formula, system, functional, remark, coating-induced spin moment change of the ferromagnetic slab [μB per molecule]
clean Co(0001), "ordered monolayer of the phosphonic acid C8H19O3P (R-PO(OH)2 → RPO3H* + ½ H2, R = octyl), 3.81 × 10¹⁴ molecules/cm², 1 per cell", rev-vdW-DF2, not checked against measurements; uncertain by about 0.2 μB, 0.1